DFT results

Pt<sub>4</sub>Pd<sub>3</sub> (No. 71), (100) surface plane, 4.1 Å film by DFT-LDA => work function 5.19 eV
ordered CaSe<sub>0.8</sub>Te<sub>0.2</sub> (No. 87), (001) surface plane, 6.0 Å film by GGA-PBEsol => surface energy 0.38 J/m2